Computed values

According to HSE06, a S(O) center in InGaZnO4 (indium gallium zinc oxide) [P2/m, no. 10] (with its cations ordered, on the O site with 3 In + 1 Zn neighbours at a mean 2.12 Å, net spin 0 μB at charge +4 and 1 μB at charge +3) (remark: it has rearranged away from the named sites; one charge is never the lowest (negative U); an unsure charge correction; such values missed their lab check) has a lattice relaxation energy in charge state +4, starting from the relaxed structure of charge state +3 of 2.78 eV, a Huang-Rhys parameter for charge state +4, from the relaxed geometry of charge state +3 of 65, an effective phonon energy at charge +4, +4/+3 configuration coordinate of 41 meV and an effective phonon energy at charge +3, +4/+3 configuration coordinate of 20 meV. At the ωB97M-V//ωB97X-D3(BJ) level, gaseous Ru(CO)2⁻ (anion of: dicarbonylruthenium) shows a spin multiplicity of the ground state of 2. According to r²SCAN+rVV10, an La_Hf–V_O pair at the 180° domain wall lying in the (100) plane of the polar o-phase (Pca2₁) of HfO2 (with the tetragonal pattern reversed and the polar layers in register, charge +1, defect at (0, 0, 0) and (0.25, -0.25, -0.25) of the non-polar parent's cell, 3-fold O site, one defect per 51 Å² of wall, wall moving with oxygen crossing the cation plane) (remark: not checked against measurements; the wall slides freely from some places; uncorrected for its images' field, which can attract the wall) has a ΔE_barrier for the DW to pass the defect, overall, easier direction of 1.079 eV and an overall energy barrier for the domain wall to pass the defect, harder direction of 1.416 eV. At the PBEsol + non-self-consistent spin-orbit coupling on rescaled r²SCAN geometries level, a freestanding NW (wire axis ∥ [10-10], D = 0.92 nm) of MoP (molybdenum monophosphide) [P-6m2, no. 187] (26 atoms per repeat, as Mo13P13, 300 K, current along the wire) (remark: not checked against measurements; functionals differ widely on its moments) shows a ballistic conductance of 3.13 G₀, a conductance per unit cross-section in the ballistic limit of 0.367 ×10¹⁵ S/m², a specific ballistic conductance (G/A) divided by its bulk value of 0.593 and a conductivity relative to bulk at the same constant relaxation time of 0.176. At the rev-vdW-DF2//r²SCAN+rVV10 level, the reaction Zn(C2H5)* + F* + Zn(C2H5)2(g) → Zn(C2H5)2* + ZnF(C2H5)(g) at a top Zn atom (originally bonded to 4 F and 1 O) on fluorinated wurtzite ZnO (10-10) surface with an F coverage of 11.9 nm⁻² (1.34 nm² cell) (remark: not checked against measurements; a state may be metastable; the surface is metastable, as it has a lower form) shows a ligand uptake energy (negative = exothermic) of 0.29 eV. At the RPBE//r²SCAN+rVV10 level, the reaction N-H* + SiMe3(NC4H8) → N-SiMe3* + pyrrolidine (first ligand exchange) on β-Si3N4(0001) bearing 6.0 NH2 groups and 6.0 NH groups per nm² (1.50 nm² cell) (remark: not checked against measurements) shows an adsorption energy before reaction, E(adsorbed) − E(separated) of 0.37 eV, a reaction energy ΔE, separated reactants → separated products of 0.19 eV, an energy of the adsorbed products relative to the separated reactants, before desorption of 0.45 eV and an energy cost of desorbing the gaseous product from the surface of -0.26 eV. According to rev-vdW-DF2, an adlayer of CH3CH(CH2)CH3 on Al-terminated Al3Ta(110) (1.4 nm² cell) has a work function at an adsorbate density of 0.7 nm⁻² of 4.13 eV, a mean Bader charge per adsorbate at 0.7 per nm² of -0.74 e, a work function at an adsorbate density of 1.4 nm⁻² of 4.20 eV, a mean Bader charge per adsorbate at 1.4 per nm² of -0.74 e, a work function at an adsorbate density of 2.2 nm⁻² of 4.27 eV and a mean Bader charge per adsorbate at 2.2 per nm² of -0.73 e. According to ωB97X-V, the transition state of the gas-phase silylation WCl5 + SiHCl3 → W(SiCl3)Cl4 + HCl (doublet path) has an interatomic distance R(W-Cl) of the cleaving bond of 2.55 Å, a Mayer bond order of the breaking W–Cl bond of 0.59, an interatomic distance R(H-Si) of the cleaving bond of 1.94 Å, a Mayer bond order of the breaking H–Si bond of 0.21, a r(W–Si) for the bond being formed of 2.80 Å and a Mayer bond order of the forming W-Si bond of 0.63. According to ωB97M-V//ωB97X-D3(BJ), the gas-phase dissociation WCl5(NHMe2)⁺ → WCl5⁺ + HNMe2 (remark: not checked against measurements; far from the other functionals) has a ΔE of dissociation at 0 K of 1.95 eV. At the PBE0-D3(BJ)/SMD//B3LYP-D4 with 12 explicit outer waters level, ligand substitution in water (C4H4O6²⁻ + [Fe(H2O)6]³⁺ ⇌ [Fe(C4H4O6)(H2O)4]⁺ + 2 H2O) (ligand, in any protonation state: L-tartrate) (remark: the same calculation in ωB97M-V/SMD missed its lab check; the method's mean absolute error on like measurements is 2.2 log units) shows a log K for binding at 25 °C of 9.9. According to transition-state theory on HSE06-D3(BJ)//r²SCAN+rVV10, the reaction C5H7O2* + H* → Hacac at a full inhibitor layer of acetylacetone (enol) (bound by Hacac + OH* → C5H7O2* + H2O; 3.1 per nm²) on amorphous Ta2O5 with 4.7 OH per nm² (1.27 nm² cell) (remark: r2SCAN+rVV10 missed its lab check on layers' densities and losses; a higher saddle may lie on the way; one patch of a glass that a learned potential made; other bonds change too; the slab has a lower form) has a kB T² d ln k_fwd/dT at 250 °C of 1.07 eV and a log10 of the first-order rate constant of the forward reaction in s⁻¹ at 250 °C of 3.0. According to ωB97M-V//ωB97X-D3(BJ), gaseous BMe2(OH2) (name: aquadimethylboron) has a contribution of boron 2p atomic orbitals to the molecular orbital that loses an electron on vertical ionization of 58 %, a contribution of hydrogen 1s atomic orbitals to the molecular orbital that loses an electron on vertical ionization of 14 %, a contribution of boron 2s atomic orbitals to the molecular orbital that loses an electron on vertical ionization of 11 %, a share of the vertical-ionization hole orbital not accounted for by the isolated atoms' occupied shells of 9 % and a root-mean-square orbital radius r_rms of the electron removed by vertical ionization of 1.7 Å.